DFT results

Compound & Method & Result \\
\hline
a (10-11) grain boundary in Ru with O in hole 2 and O in hole 3, in a 2-fold cell & PET-MAD (a learned potential) & segregation energy per defect -0.643 eV; boundary energy -0.382 J/m²; excess volume 0.647 Å \\
Cu Σ13(320) GB with interstitial S at site 1 and substitutional S at the large-volume site & PET-MAD (a learned potential) & segregation energy per defect -0.737 eV; excess volume 1.78 Å \\
Mo Σ3(112) grain boundary with O at interstitial site 2 (3-fold supercell) & PET-MAD (a learned potential) & segregation energy per defect -1.54 eV; excess volume 0.189 Å \\
(11-22) GB in ruthenium decorated with S in void 1 and missing its tightly packed Ru atom & LDA (VASP, on a learned potential's structure, mesh ang: 40) & segregation energy per defect -1.62 eV; boundary energy 0.757 J/m² \\
a (10-11) grain boundary in Ru with B in hole 1 and B in hole 3 & r2SCAN & segregation energy per defect -1.32 eV; excess volume 0.984 Å; specific resistance 0.7311 fΩ m² \\
O/S co-substituted (10-13) GB in Ru (S at the small-Voronoi-volume site, O at the large-Voronoi-volume site) & PET-MAD (a learned potential) & segregation energy per defect -0.463 eV; boundary energy -0.0436 J/m²; excess volume 1.15 Å \\
Σ3(111) Ir grain boundary co-doped with H (interstitial site 1) and Si (spacious and tight substitutional sites) in a 2-fold cell & PET-MAD (a learned potential) & segregation energy per defect -0.254 eV; boundary energy -0.855 J/m²; excess volume 1.95 Å \\
Σ17(410) grain boundary in Cu with vacancies at both the loose site and the tight site & PET-MAD (a learned potential, grain ang: 18, relaxed ang: 14) & segregation energy per defect -0.335 eV; boundary energy 2.00 J/m²; excess volume 0.829 Å \\
Σ17(410) grain boundary in W with F in hole 2 and S in hole 3 and O for its roomy atom & r2SCAN & segregation energy per defect -3.24 eV; boundary energy -1.00 J/m²; excess volume 1.38 Å; specific resistance 2.167 fΩ m² \\
a (10-11) grain boundary in Ru with its tight atom taken out, in a 8-fold cell & PET-MAD (a learned potential) & segregation energy per defect -0.443 eV; boundary energy 0.674 J/m²; excess volume 0.147 Å \\
a Σ13(134) grain boundary in Ir, second form, with its tight atom taken out & PET-MAD (a learned potential) & segregation energy per defect -1.91 eV; boundary energy 1.70 J/m²; excess volume 0.333 Å \\
a (10-11) grain boundary in Ru with C in hole 1, in a 2-fold cell & PET-MAD (a learned potential, grain ang: 18, relaxed ang: 13) & segregation energy per defect -0.451 eV; boundary energy 0.128 J/m²; excess volume 0.241 Å \\
Σ17(410) boundary in iridium whose interstice 1 is occupied by chlorine & PET-MAD (a learned potential) & segregation energy per defect -2.23 eV; excess volume 0.901 Å \\
Σ13(134) grain boundary in Rh with Si at interstitial sites 1 and 2 & PET-MAD (a learned potential) & segregation energy per defect -1.49 eV; excess volume 0.742 Å \\
Σ9(221) boundary in cobalt with boron segregated to interstitial site 1 & PET-OMATPES (a learned potential) & segregation energy per defect -2.01 eV; excess volume 0.359 Å \\
O-doped W Σ5(310) grain boundary (interstitial site 1, 2× cell) & PET-MAD (a learned potential) & segregation energy per defect -2.41 eV; excess volume 0.356 Å \\
Σ5(310) symmetric tilt grain boundary in Ir with Si on the large-volume substitutional site & PET-MAD (a learned potential) & segregation energy per defect -0.955 eV; excess volume 0.771 Å \\
Σ3(111) grain boundary in Cu with C in hole 2 and C in hole 3 and its roomy atom taken out and its tight atom taken out, in a 3-fold cell & r²SCAN (our DFT code, relaxing) & segregation energy per defect -0.798 eV; boundary energy -0.814 J/m²; excess volume 1.30 Å; specific resistance 0.9416 fΩ m² \\
a Σ27(552) grain boundary in Mo with O in hole 3 and its roomy atom taken out and S for its tight atom & PET-MAD (a learned potential) & segregation energy per defect -1.92 eV; excess volume 0.904 Å \\
P-doped Σ5(210) GB of Rh with the dopant at interstitial site 1 and the large-volume Rh site vacant & PET-MAD (a learned potential) & segregation energy per defect -1.53 eV; excess volume 1.62 Å \\
Σ9(114) grain boundary in Mo with O at interstitial site 1, C at interstitial site 2 and C at the tight substitutional site & PET-MAD (a learned potential) & segregation energy per defect -1.81 eV; boundary energy -2.27 J/m²; excess volume 0.995 Å \\
Cu Σ11(113) grain boundary with C at interstitial site 2 and S substituted at the loose site (4-fold supercell) & r2SCAN & segregation energy per defect -0.329 eV; boundary energy 0.108 J/m²; excess volume 0.615 Å \\
a Σ13(134) grain boundary in Ir with C in hole 3 and F for its roomy atom and N for its tight atom & r2SCAN & segregation energy per defect -0.863 eV; boundary energy 0.749 J/m²; excess volume 1.15 Å; specific resistance 1.170 fΩ m² \\
Si-doped W Σ9(114) grain boundary (small-volume substitutional site) & PET-MAD (a learned potential) & segregation energy per defect -1.99 eV; excess volume 0.735 Å \\
a (10-13) grain boundary in Ru with O in hole 1 and C in hole 2 and O in hole 3 & r2SCAN & segregation energy per defect -1.40 eV; boundary energy -2.22 J/m²; excess volume 1.12 Å; specific resistance 1.111 fΩ m² \\
Mo Σ13(320) GB with segregated S (interstitial site 1 and the tight substitutional site) and a host vacancy (loose site) & r2SCAN & segregation energy per defect -2.54 eV; boundary energy -0.0848 J/m²; excess volume 1.08 Å; specific resistance 1.297 fΩ m² \\
second variant of the Σ19(116) boundary in molybdenum with the atom at the small-volume site removed & PET-MAD (a learned potential) & segregation energy per defect -2.65 eV; boundary energy 2.07 J/m²; excess volume 0.0657 Å \\
a (10-15) grain boundary in Ru with F in hole 1 & PET-MAD (a learned potential) & segregation energy per defect -2.55 eV; boundary energy 0.443 J/m²; excess volume 0.523 Å \\
Σ3 (112) twin boundary in tungsten with sulfur replacing the host atom at the crowded site & PET-MAD (a learned potential) & segregation energy per defect -1.75 eV; excess volume 1.10 Å \\
a Σ3(112) grain boundary in W with F in hole 1 and S for its roomy atom, in a 2-fold cell & PET-MAD (a learned potential) & segregation energy per defect -2.35 eV; excess volume 1.08 Å \\
a Σ3(112) grain boundary in Mo with C in hole 1 & PET-MAD (a learned potential) & segregation energy per defect -1.33 eV; excess volume 0.457 Å \\
Σ5(210) GB in Ir with interstitial B at site 1 & r2SCAN & segregation energy per defect -1.74 eV; boundary energy -0.0624 J/m²; excess volume 0.567 Å; specific resistance 0.4883 fΩ m² \\